DFT results

With r2SCAN+rVV10, we obtain for TiO2-ended tetragonal SrTiO3(001) after HF adsorption at 14.9 per nm² on the bare surface (1.21 nm² surface cell) (remark: a rebuilt layer, which a real surface needn't reach; from a provisional projection) an avg. ICOHP (Sr–O back bonds, intact), before modification, surface Sr binding 1 added F of -0.58 eV and an average Sr-O back-bond ICOHP after surface modification (unbroken bonds, surface Sr with 1 added F) of -0.44 eV.